Computed values

Formula & Space group & Case & Functional & Calculated lowest direct bandgap [eV] \\
\hline
MgCdTe2 & R3m & -1% uniaxial strain along [0001] & GLLB-SC & 2.342 \\